Relaxed structures from a DFT study of N on O's site in In2O3 (Ia-3)

They can include metastable forms and reference structures, such as a clean host or a free molecule. Learned potentials proposed many of the starting structures, and made any amorphous part.

A periodic cell (In64NO95, charge +4, net moment 1 μB), relaxed in HSE06:
160
Lattice="0 -10.157 -10.157 0 -10.157 10.157 -10.157 0 10.157" pbc="T T T"
In -0.025 -10.142 -10.117
In -2.219 -10.138 -7.617
In -0.007 -7.621 -7.267
O -0.96 -11.586 -6.37
O -1.436 -8.796 -6.072
In -2.598 -12.329 -5.095
In -0.009 -10.074 -5.11
O -3.647 -8.813 -4.115
O -1.493 -13.939 -4.029
O -0.984 -6.511 -3.761
O -4.102 -11.56 -3.72
O -1.335 -11.093 -3.69
In -2.287 -15.351 -2.597
In -2.225 -5.11 -2.579
In -2.897 -10.133 -2.538
In -5.083 -12.687 -2.204
In -0.012 -7.608 -2.216
O -3.547 -14.2 -1.382
O -6.516 -11.152 -1.41
O -1.341 -9.178 -1.406
O -4.117 -8.73 -1.35
O -0.837 -3.485 -1.252
O -0.454 -13.185 -1.109
O -1.399 -16.461 -0.991
O -3.716 -11.475 -0.963
O -1.416 -6.36 -0.999
In -5.117 -10.133 -0.001
In -2.571 -7.931 -0.015
In -5.041 -5.1 0
In -7.589 -12.401 0.056
In -0.051 -10.041 0.116
In -2.564 -2.837 0.05
In -2.698 -12.933 0.159
O -3.638 -16.568 0.95
O -1.443 -11.458 1.003
O -6.514 -8.824 0.968
O -3.642 -6.411 0.968
O -1.444 -1.316 1.013
O -0.989 -18.859 1.333
O -1.359 -14.239 1.311
O -4.155 -13.837 1.382
O -6.039 -11.581 1.352
O -8.819 -11.139 1.418
O -3.75 -9.177 1.413
O -1.021 -8.672 1.361
O -6.407 -6.057 1.413
O -1.337 -4.096 1.419
O -4.115 -3.654 1.353
In -0.004 -12.7 2.209
In -5.078 -7.617 2.192
In 0 -2.539 2.222
In -2.886 -15.244 2.539
In -7.28 -10.162 2.537
In -2.876 -5.072 2.537
In -2.234 -10.127 2.573
In -5.093 -12.693 2.911
In -5.066 -2.543 2.908
O -1.332 -16.181 3.627
O -4.104 -16.659 3.719
O -6.415 -14.279 3.656
O -0.973 -11.586 3.738
O -3.74 -11.138 3.66
O -8.812 -9.177 3.652
O -6.048 -8.742 3.721
O -4.108 -6.492 3.722
O -1.344 -6.055 3.655
O -6.415 -4.096 3.662
O -3.744 -0.959 3.656
O -9.199 -13.805 3.789
O -3.65 -13.897 4.11
O -6.506 -11.497 4.116
O -1.416 -8.817 4.1
O -8.741 -6.416 4.101
O -3.647 -3.738 4.12
In -7.592 -7.931 5.035
In -2.564 -7.302 5.036
In -5.079 -20.298 5.066
In -2.555 -17.426 5.056
In -5.079 -15.252 5.068
In -7.556 -13.064 5.058
In -2.553 -12.356 5.084
In -5.059 -10.15 5.058
In -0.005 -10.15 5.069
In -10.153 -5.086 5.069
In -5.097 -5.084 5.059
In -7.605 -2.879 5.085
O -6.512 -16.578 6.043
O -3.646 -8.821 6.042
O -6.509 -6.413 6.041
O -1.435 -13.91 6.089
O -8.65 -11.439 6.102
O -6.056 -13.832 6.436
O -4.122 -11.576 6.429
O -9.163 -8.704 6.407
O -0.995 -6.528 6.409
O -6.036 -3.659 6.43
O -6.403 -19.335 6.484
O -3.753 -16.213 6.486
O -8.822 -14.292 6.472
O -1.35 -11.122 6.487
O -6.374 -9.156 6.468
O -3.782 -6.077 6.47
O -8.808 -4.114 6.486
In -10.148 -12.685 6.777
In -0.002 -12.699 7.17
In -5.079 -17.773 7.258
In -5.078 -7.618 7.263
In -7.263 -15.258 7.622
In -2.888 -10.151 7.613
In -7.872 -10.039 7.556
In -7.27 -5.086 7.612
In -10.147 -17.784 7.941
In -5.075 -12.706 7.953
O -3.648 -14.241 8.747
O -1.353 -9.141 8.74
O -8.805 -6.094 8.74
O -6.043 -16.662 8.807
O -8.821 -16.214 8.756
O -6.611 -11.192 8.769
O -4.121 -8.738 8.805
O -6.04 -6.5 8.805
O -9.325 -1.602 8.912
N -9.765 -12.266 9.013
O -8.742 -19.037 9.158
O -6.445 -13.918 9.194
O -3.726 -11.491 9.189
O -8.761 -8.933 9.163
O -6.432 -3.746 9.19
In -7.585 -17.462 10.141
In -5.098 -10.137 10.152
In -2.552 -7.952 10.15
In -7.611 -7.288 10.15
In -10.134 -5.09 10.193
In -5.064 -5.105 10.152
In -10.113 -15.37 10.291
In -7.48 -12.46 10.301
O -6.524 -8.829 11.106
O -8.725 -13.943 11.158
O -8.712 -3.763 11.172
O -9.13 -16.732 11.524
O -6.016 -11.565 11.532
O -8.808 -11.159 11.467
O -9.173 -6.532 11.489
O -3.752 -9.173 11.569
O -6.41 -6.068 11.569
In -5.08 -7.62 12.345
In -7.921 -15.265 12.731
In -7.276 -10.154 12.693
In -7.941 -5.1 12.698
In -10.153 -7.616 13.043
O -8.826 -9.212 13.783
O -9.184 -13.807 13.894
O -6.056 -8.735 13.875
O -8.725 -6.439 14.243
O -6.508 -11.496 14.267
In -7.603 -7.965 15.21
In -10.148 -5.156 15.21
O -8.724 -11.483 16.251
O -9.174 -8.722 16.553
In -7.93 -10.121 17.73

A periodic cell (In64NO95, charge +2, net moment 1 μB), relaxed in HSE06:
160
Lattice="0 -10.157 -10.157 0 -10.157 10.157 -10.157 0 10.157" pbc="T T T"
In -2.208 -10.153 -7.638
In -0.013 -7.616 -7.275
O -0.963 -11.584 -6.406
O -1.435 -8.802 -6.07
In -2.575 -12.336 -5.101
In -0.009 -10.104 -5.108
In -0.002 -5.071 -5.061
O -3.657 -8.813 -4.121
O -1.471 -13.928 -4.009
O -4.094 -11.567 -3.736
O -1.334 -11.115 -3.7
O -0.978 -6.507 -3.747
In -2.279 -15.35 -2.604
In -2.896 -10.139 -2.552
In -2.199 -5.079 -2.539
In -5.064 -12.682 -2.201
In -0.019 -7.628 -2.207
O -3.554 -14.212 -1.394
O -6.423 -11.133 -1.423
O -1.357 -9.193 -1.436
O -4.115 -8.731 -1.35
O -0.968 -3.663 -1.333
O -0.401 -13.138 -1.061
O -1.396 -16.442 -0.99
O -3.668 -11.481 -0.97
O -1.416 -6.43 -0.981
In -7.609 -12.355 -0.002
In -0.078 -10.159 0.034
In -5.094 -10.142 -0.002
In -2.555 -7.954 -0.008
In -5.064 -5.09 -0.002
In -0.001 -5.088 -0.005
In -2.545 -2.879 -0.003
In -2.623 -12.954 0.115
O -3.642 -16.574 0.95
O -6.506 -8.821 0.968
O -3.65 -6.417 0.966
O -1.43 -1.332 0.963
O -1.478 -11.486 1.072
O -0.984 -18.876 1.329
O -1.35 -14.253 1.336
O -6.045 -11.582 1.347
O -0.991 -8.726 1.337
O -4.106 -3.655 1.347
O -4.133 -13.829 1.362
O -8.819 -11.131 1.42
O -3.744 -9.181 1.422
O -6.412 -6.055 1.424
O -1.335 -4.103 1.421
In -0.001 -12.697 2.242
In -5.077 -7.619 2.186
In 0.001 -2.539 2.186
In -2.883 -15.24 2.537
In -7.278 -10.161 2.529
In -2.879 -5.075 2.528
In -2.223 -10.137 2.579
In -5.092 -12.697 2.897
In -5.077 -2.54 2.882
O -1.338 -16.185 3.639
O -6.423 -14.276 3.648
O -1.344 -6.06 3.648
O -3.74 -0.965 3.644
O -4.107 -16.659 3.718
O -3.747 -11.14 3.667
O -8.815 -9.183 3.652
O -6.049 -8.741 3.722
O -4.109 -6.495 3.722
O -6.415 -4.098 3.669
O -9.199 -13.81 3.752
O -0.978 -11.585 3.772
O -3.658 -13.895 4.105
O -6.52 -11.498 4.117
O -1.412 -8.819 4.101
O -8.75 -6.42 4.11
O -3.641 -3.74 4.117
In -7.602 -7.937 5.038
In -2.558 -7.304 5.032
In -2.547 -17.419 5.07
In -5.076 -15.248 5.071
In -7.587 -13.061 5.057
In -2.544 -12.361 5.101
In -5.065 -10.158 5.06
In -0.002 -10.165 5.094
In -5.095 -5.078 5.058
In -7.616 -2.875 5.1
O -6.509 -16.58 6.041
O -3.65 -8.821 6.04
O -6.508 -6.415 6.04
O -1.421 -13.893 6.065
O -8.684 -11.464 6.134
O -6.064 -13.824 6.421
O -4.128 -11.577 6.43
O -9.17 -8.716 6.401
O -0.992 -6.524 6.401
O -6.026 -3.659 6.432
O -6.421 -19.346 6.493
O -3.741 -16.206 6.494
O -8.828 -14.283 6.458
O -1.351 -11.124 6.528
O -6.385 -9.157 6.463
O -3.78 -6.081 6.466
O -8.805 -4.108 6.527
In -10.153 -12.694 6.971
In -5.083 -17.776 7.264
In 0 -12.694 7.29
In -5.082 -7.621 7.262
In -7.264 -15.245 7.614
In -2.891 -10.151 7.621
In -7.884 -10.05 7.561
In -7.266 -5.085 7.619
In -10.136 -17.76 7.95
In -5.092 -12.707 7.959
O -8.821 -16.17 8.741
O -3.733 -14.26 8.734
O -6.563 -11.163 8.744
O -1.358 -9.117 8.735
O -8.799 -6.107 8.734
O -6.054 -16.663 8.808
O -4.126 -8.739 8.807
O -6.033 -6.497 8.806
O -9.187 -1.41 8.824
O -8.74 -18.953 9.175
O -6.483 -13.915 9.188
N -9.629 -12.119 9.15
O -3.71 -11.498 9.186
O -8.757 -8.932 9.162
O -6.433 -3.737 9.186
In -2.544 -7.948 10.149
In -7.623 -7.298 10.147
In -10.156 -20.3 10.154
In -7.595 -17.441 10.153
In -10.09 -15.281 10.245
In -7.593 -12.443 10.22
In -5.105 -10.16 10.154
In -5.066 -5.092 10.157
O -6.521 -8.827 11.11
O -8.722 -3.746 11.12
O -8.714 -13.945 11.225
O -9.156 -16.704 11.514
O -6.057 -11.587 11.498
O -9.181 -6.517 11.483
O -8.83 -11.149 11.551
O -3.75 -9.18 11.563
O -6.415 -6.066 11.565
In -5.084 -7.625 12.345
In -7.934 -15.263 12.744
In -7.287 -10.168 12.691
In -7.955 -5.088 12.676
In -10.147 -7.635 13.024
O -8.821 -9.205 13.806
O -9.187 -13.813 13.927
O -6.058 -8.741 13.875
O -8.729 -6.436 14.24
O -6.499 -11.504 14.261
In -5.087 -10.148 15.224
In -7.615 -7.974 15.225
In -10.151 -5.136 15.202
O -8.738 -11.499 16.22
O -9.184 -8.727 16.571
In -7.96 -10.155 17.774

A periodic cell (In64NO95, charge +1), relaxed in HSE06:
160
Lattice="0 -10.157 -10.157 0 -10.157 10.157 -10.157 0 10.157" pbc="T T T"
In -2.21 -10.155 -7.641
In -0.015 -7.605 -7.281
O -0.965 -11.582 -6.436
O -1.434 -8.804 -6.077
In -2.551 -12.334 -5.095
In 0 -10.113 -5.128
In 0.001 -5.076 -5.045
O -3.661 -8.811 -4.116
O -1.429 -13.892 -3.997
O -4.095 -11.571 -3.734
O -1.341 -11.091 -3.735
O -0.976 -6.511 -3.727
In -2.244 -15.308 -2.598
In -2.886 -10.148 -2.554
In -2.199 -5.085 -2.529
In -5.049 -12.686 -2.187
In -0.015 -7.647 -2.196
O -3.573 -14.226 -1.392
O -6.416 -11.131 -1.421
O -1.356 -9.201 -1.431
O -4.107 -8.733 -1.345
O -0.967 -3.666 -1.331
O -1.401 -16.44 -0.982
O -0.531 -13.296 -0.969
O -3.647 -11.49 -0.964
O -1.412 -6.435 -0.971
In -5.058 -15.244 0.008
In -7.603 -12.352 -0.003
In -0.077 -10.259 0
In -5.075 -10.148 -0.001
In -2.535 -7.968 0.005
In -5.074 -5.081 0.003
In -2.547 -2.881 -0.004
In -2.55 -12.985 0.094
O -1.429 -1.331 0.947
O -3.646 -16.579 0.964
O -6.498 -8.817 0.963
O -3.646 -6.416 0.965
O -1.491 -11.499 1.112
O -0.987 -18.875 1.328
O -6.039 -11.579 1.342
O -0.967 -8.754 1.33
O -1.348 -14.276 1.441
O -4.116 -13.826 1.356
O -8.813 -11.128 1.417
O -3.737 -9.179 1.43
O -6.41 -6.054 1.433
O -1.335 -4.104 1.416
O -4.103 -3.655 1.351
In -5.07 -7.615 2.185
In -0.003 -12.702 2.269
In -7.269 -10.155 2.525
In -2.875 -5.073 2.531
In -2.885 -15.241 2.558
In -2.208 -10.136 2.585
In -5.075 -12.695 2.889
In -5.084 -2.534 2.875
O -6.417 -14.273 3.645
O -8.808 -9.168 3.634
O -3.741 -0.968 3.645
O -4.111 -16.66 3.728
O -1.341 -16.2 3.673
O -9.191 -13.809 3.728
O -3.736 -11.134 3.674
O -6.042 -8.734 3.722
O -4.102 -6.493 3.727
O -1.336 -6.05 3.652
O -6.407 -4.098 3.678
O -0.972 -11.581 3.804
O -3.66 -13.89 4.12
O -6.498 -11.496 4.101
O -1.408 -8.81 4.109
O -8.745 -6.416 4.116
O -3.63 -3.734 4.119
In -7.589 -13.048 5.048
In -7.597 -7.934 5.038
In -2.544 -7.288 5.045
In -2.543 -17.427 5.08
In -5.078 -15.243 5.079
In -2.543 -12.357 5.112
In -5.059 -10.153 5.061
In -5.08 -5.07 5.067
In -7.61 -2.877 5.112
O -6.506 -16.577 6.049
O -8.67 -11.435 6.05
O -3.643 -8.811 6.044
O -6.497 -6.411 6.042
O -1.421 -13.893 6.076
O -8.808 -14.267 6.442
O -6.056 -13.816 6.42
O -4.127 -11.57 6.438
O -9.169 -8.705 6.39
O -0.977 -6.507 6.405
O -6.023 -3.658 6.442
O -6.42 -19.342 6.498
O -3.739 -16.207 6.501
O -1.35 -11.122 6.546
O -6.38 -9.151 6.462
O -3.758 -6.064 6.477
O -8.802 -4.109 6.547
In -10.115 -12.644 7.07
In -5.082 -17.774 7.275
In -5.071 -7.613 7.264
In -7.896 -10.066 7.533
In -7.272 -15.23 7.615
In -2.895 -10.148 7.631
In -7.258 -5.087 7.629
In -10.137 -17.742 7.964
In -5.106 -12.701 7.969
O -8.818 -16.166 8.747
O -3.736 -14.259 8.738
O -6.571 -11.16 8.731
O -1.358 -9.112 8.737
O -8.795 -6.117 8.737
O -6.055 -16.657 8.814
O -4.132 -8.743 8.813
O -6.029 -6.499 8.812
O -9.184 -1.407 8.828
N -9.653 -12.142 9.057
O -8.74 -18.95 9.185
O -6.498 -13.905 9.195
O -3.716 -11.499 9.192
O -8.755 -8.953 9.153
O -6.435 -3.737 9.192
In -2.546 -7.941 10.149
In -7.627 -7.313 10.146
In -10.155 -20.294 10.155
In -7.605 -17.427 10.162
In -10.1 -15.218 10.235
In -7.693 -12.425 10.179
In -5.122 -10.171 10.159
In -10.154 -5.093 10.152
O -6.524 -8.828 11.118
O -8.72 -3.746 11.108
O -8.702 -13.94 11.265
O -9.167 -16.685 11.509
O -6.081 -11.597 11.486
O -9.179 -6.518 11.484
O -8.841 -11.143 11.613
O -3.754 -9.186 11.561
O -6.417 -6.069 11.564
In -5.085 -7.628 12.349
In -10.154 -2.538 12.331
In -7.294 -10.177 12.7
In -7.953 -5.088 12.677
In -7.933 -15.258 12.752
In -10.143 -7.64 13.022
O -8.816 -9.193 13.831
O -6.057 -8.744 13.88
O -9.182 -13.813 13.961
O -8.728 -6.429 14.242
O -6.496 -11.505 14.272
In -5.083 -10.151 15.229
In -7.615 -7.966 15.231
In -10.143 -5.104 15.211
In -10.156 -10.157 15.265
O -8.733 -11.497 16.232
O -9.184 -8.721 16.588
In -10.155 -12.694 17.453
In -7.956 -10.149 17.783

A periodic cell (In64NO95, net moment 1 μB), relaxed in HSE06:
160
Lattice="0 -10.157 -10.157 0 -10.157 10.157 -10.157 0 10.157" pbc="T T T"
In -2.192 -10.158 -7.631
O -0.965 -11.58 -6.434
O -1.422 -8.819 -6.056
In -2.52 -12.381 -5.118
O -1.42 -13.904 -4.113
O -3.591 -8.88 -4.106
O -4.091 -11.61 -3.768
O -1.301 -11.163 -3.694
O -0.979 -6.499 -3.737
In -2.817 -10.248 -2.623
In -2.183 -15.227 -2.527
In -2.196 -5.084 -2.541
In -5.095 -12.666 -2.197
In -0.029 -7.613 -2.188
O -3.72 -14.196 -1.421
O -6.435 -11.113 -1.431
O -1.493 -9.153 -1.425
O -0.954 -13.814 -1.343
O -0.978 -3.656 -1.341
N -4.577 -8.171 -1.098
O -1.359 -16.576 -0.965
O -3.678 -11.359 -1.003
O -5.61 -7.019 -0.966
O -1.422 -6.407 -0.962
In -5.076 -15.221 -0.004
In -2.55 -12.999 -0.011
In -7.615 -12.347 0.006
In -5.157 -10.055 0.001
In -0.045 -10.142 0.004
In -2.616 -7.887 0.022
In -2.527 -2.885 0.006
In -5.023 -5.095 0.079
O -3.642 -16.567 0.953
O -1.448 -11.484 0.964
O -1.421 -1.339 0.964
O -6.571 -8.816 1.113
O -3.624 -6.373 1.109
O -0.962 -18.891 1.342
O -4.102 -13.795 1.327
O -6.047 -11.56 1.33
O -1.005 -8.715 1.329
O -1.339 -14.244 1.409
O -8.817 -11.135 1.431
O -6.427 -6.039 1.442
O -1.331 -4.103 1.435
O -4.089 -3.629 1.353
O -3.765 -9.17 1.457
In -0.008 -12.686 2.194
In -5.083 -7.612 2.27
In -2.875 -15.226 2.521
In -2.218 -10.137 2.543
In -7.289 -10.178 2.586
In -2.855 -5.055 2.596
In -5.066 -12.674 2.865
In -10.155 -7.619 2.889
In -0.007 -7.622 2.875
In -5.095 -2.552 2.876
O -1.339 -16.199 3.645
O -3.732 -0.989 3.634
O -4.113 -16.662 3.73
O -6.414 -14.263 3.652
O -9.181 -13.82 3.729
O -0.979 -11.57 3.725
O -3.74 -11.121 3.673
O -8.816 -9.179 3.674
O -1.329 -6.059 3.677
O -6.42 -4.114 3.673
O -6.052 -8.732 3.805
O -4.105 -6.502 3.805
O -3.649 -13.886 4.086
O -6.488 -11.502 4.11
O -1.421 -8.809 4.115
O -8.739 -6.423 4.121
O -3.668 -3.742 4.117
In -2.512 -17.424 5.048
In -7.624 -13.025 5.046
In -5.066 -15.21 5.055
In -0.001 -15.228 5.08
In -2.538 -12.349 5.075
In -10.139 -10.161 5.062
In -5.078 -10.157 5.109
In -0.006 -10.162 5.073
In -7.623 -7.956 5.113
In -2.533 -7.281 5.113
In -5.079 -5.08 5.112
In -0.003 -5.087 5.068
In -7.623 -2.886 5.081
O -8.722 -11.501 6.046
O -1.429 -13.895 6.05
O -3.655 -8.818 6.076
O -6.502 -6.419 6.076
O -6.509 -16.579 6.161
O -6.42 -19.381 6.425
O -3.731 -16.205 6.444
O -6.057 -13.806 6.405
O -4.105 -11.593 6.431
O -9.207 -8.743 6.438
O -0.947 -6.499 6.442
O -6.056 -3.645 6.43
O -8.839 -14.25 6.479
O -1.342 -11.129 6.5
O -6.428 -9.191 6.547
O -3.727 -6.048 6.547
O -8.819 -4.107 6.503
In -5.037 -17.827 7.072
In -10.151 -12.701 7.267
In -0.005 -12.697 7.277
In -5.078 -7.62 7.298
In -7.325 -15.163 7.561
In -7.974 -10.165 7.632
In -2.877 -10.164 7.627
In -7.28 -5.072 7.629
In -10.128 -17.784 7.97
In -5.06 -12.728 7.964
O -3.741 -14.304 8.748
O -6.436 -11.2 8.736
O -1.336 -9.182 8.736
O -8.817 -6.055 8.737
O -8.655 -16.245 8.766
O -9.211 -11.571 8.815
O -4.105 -8.749 8.829
O -6.048 -6.491 8.827
O -9.186 -1.425 8.813
O -8.724 -18.982 9.194
O -6.481 -14.031 9.177
O -3.661 -11.52 9.185
O -8.795 -8.815 9.192
O -6.493 -3.723 9.186
In -7.625 -12.375 10.15
In -10.137 -15.227 10.166
In -5.078 -10.176 10.155
In -2.525 -7.96 10.155
In -7.627 -7.277 10.154
In -10.154 -5.076 10.161
In -10.155 -0.009 10.157
In -7.63 -17.486 10.252
O -8.725 -13.893 11.124
O -6.508 -8.826 11.106
O -8.726 -3.741 11.123
O -9.195 -16.646 11.514
O -6.067 -11.597 11.485
O -9.183 -6.502 11.507
O -8.835 -11.129 11.563
O -3.736 -9.185 11.575
O -6.414 -6.053 11.574
In -5.077 -7.618 12.333
In -10.149 -2.542 12.344
In -7.964 -15.23 12.716
In -7.29 -10.159 12.673
In -7.953 -5.083 12.689
O -8.822 -9.188 13.802
O -9.19 -13.81 13.888
O -6.044 -8.732 13.88
O -6.514 -11.509 14.238
O -8.71 -6.421 14.276
In -5.079 -10.202 15.187
In -7.63 -7.978 15.219
O -8.74 -11.502 16.199
O -9.175 -8.742 16.58
In -7.965 -10.166 17.76

A periodic cell (In64NO95, charge +1), relaxed in HSE06:
160
Lattice="0 -10.157 -10.157 0 -10.157 10.157 -10.157 0 10.157" pbc="T T T"
In -2.169 -10.155 -7.618
O -0.943 -11.587 -6.411
O -1.412 -8.814 -6.051
In -2.511 -12.368 -5.077
In -5.025 -10.158 -5.036
O -1.4 -13.912 -4.108
O -3.63 -8.81 -4.091
O -4.076 -11.592 -3.728
O -0.958 -6.499 -3.74
O -1.323 -11.145 -3.641
In -2.187 -15.243 -2.55
In -2.871 -10.173 -2.528
In -2.18 -5.071 -2.538
In -5.075 -12.701 -2.193
In -0.001 -7.606 -2.193
O -1.348 -9.168 -1.45
O -3.724 -14.269 -1.426
O -6.425 -11.134 -1.434
O -0.959 -13.804 -1.345
O -4.112 -8.746 -1.338
O -0.96 -3.647 -1.339
O -1.403 -16.575 -0.992
O -3.669 -11.499 -0.966
O -1.429 -6.411 -0.977
In -0.004 -15.216 -0.01
In -2.554 -13.043 -0.007
In -7.623 -12.357 -0.007
In -5.107 -10.157 0.001
In -0.073 -10.101 0.016
In -2.591 -7.935 -0.024
In -5.063 -5.081 0.007
In -2.526 -2.876 0.004
O -3.64 -16.576 0.961
O -1.436 -11.506 0.958
O -6.542 -8.803 0.968
O -3.673 -6.408 0.978
O -1.412 -1.336 0.973
O -0.947 -18.879 1.331
O -4.116 -13.819 1.344
O -6.071 -11.579 1.341
O -1.104 -8.704 1.294
O -4.114 -3.631 1.343
O -1.352 -14.275 1.408
O -8.822 -11.126 1.411
O -3.799 -9.183 1.421
O -6.438 -6.024 1.419
O -1.347 -4.105 1.422
In -0.089 -12.708 2.249
In -5.107 -7.611 2.2
In -2.884 -15.233 2.539
In -7.292 -10.156 2.54
In -2.264 -10.161 2.532
In -2.871 -5.086 2.543
In -0.017 -7.694 2.809
In -5.107 -12.701 2.877
In -10.15 -7.604 2.882
In -5.057 -2.552 2.9
O -1.325 -6.082 3.637
O -4.096 -16.657 3.738
O -1.338 -16.198 3.655
O -6.434 -14.285 3.664
O -9.187 -13.874 3.735
O -1.108 -11.649 3.735
O -3.799 -11.129 3.653
O -8.823 -9.185 3.671
O -6.07 -8.734 3.738
O -4.11 -6.498 3.728
O -6.419 -4.096 3.663
O -3.717 -0.966 3.652
O -3.67 -13.894 4.1
O -6.542 -11.508 4.112
O -1.451 -8.842 4.091
O -8.731 -6.417 4.102
O -3.64 -3.742 4.109
In -2.52 -17.427 5.079
In -5.056 -15.218 5.081
In -7.626 -13.054 5.086
In -2.581 -12.366 5.098
In -10.15 -10.157 5.097
In -5.104 -10.157 5.077
In -7.621 -7.957 5.085
In -2.538 -7.296 5.057
In -10.151 -5.077 5.086
In -5.068 -5.085 5.083
In -7.598 -2.887 5.086
O -3.669 -8.817 6.041
O -6.494 -6.422 6.049
O -6.457 -16.538 6.083
O -1.426 -13.895 6.056
O -8.732 -11.517 6.122
O -6.04 -13.801 6.423
O -4.105 -11.567 6.424
O -9.18 -8.741 6.441
O -0.957 -6.525 6.406
O -6.036 -3.663 6.423
O -6.385 -19.328 6.529
O -3.717 -16.201 6.5
O -8.808 -14.29 6.491
O -1.325 -11.125 6.48
O -6.426 -9.185 6.513
O -3.718 -6.058 6.489
O -8.807 -4.108 6.501
In -5.034 -17.756 7.3
In -10.145 -12.704 7.294
In -0.001 -12.694 7.266
In -5.07 -7.616 7.268
In -7.26 -15.23 7.621
In -7.96 -10.138 7.648
In -2.86 -10.145 7.594
In -7.27 -5.083 7.617
In -10.141 -17.785 7.921
In -5.04 -12.703 7.946
O -8.807 -16.187 8.735
O -3.723 -14.26 8.741
O -6.401 -11.135 8.727
O -1.323 -9.18 8.716
O -8.809 -6.056 8.734
O -6.038 -16.655 8.823
O -4.081 -8.729 8.805
O -6.044 -6.508 8.814
O -9.181 -1.413 8.799
O -9.17 -11.559 8.951
O -8.732 -18.953 9.117
O -6.472 -13.916 9.17
O -3.648 -11.494 9.184
O -8.742 -8.819 9.225
O -6.497 -3.74 9.184
In -7.625 -17.417 10.147
In -7.555 -12.403 10.083
In -5.049 -10.144 10.13
In -2.515 -7.954 10.146
In -5.075 -5.079 10.148
In -7.61 -7.274 10.161
In -10.156 -5.075 10.153
O -6.438 -8.81 11.124
O -8.733 -3.737 11.132
O -8.76 -13.731 11.164
O -9.187 -16.593 11.497
O -6.155 -11.587 11.499
O -9.19 -6.499 11.486
O -3.723 -9.192 11.582
O -6.415 -6.057 11.575
O -9.184 -10.689 12.096
In -5.043 -7.59 12.342
In -10.148 -2.548 12.353
In -7.965 -15.207 12.705
In -7.066 -10.116 12.746
In -7.964 -5.107 12.69
N -9.052 -9.654 13.249
O -9.189 -13.805 13.901
O -6.045 -8.671 13.955
O -8.726 -6.572 14.231
O -6.418 -11.499 14.3
In -10.153 -10.235 15.132
In -10.155 -5.123 15.22
In -7.529 -7.897 15.324
O -8.721 -11.514 16.19
O -9.148 -8.756 16.438
In -7.956 -10.173 17.743
In -10.147 -10.155 20.298
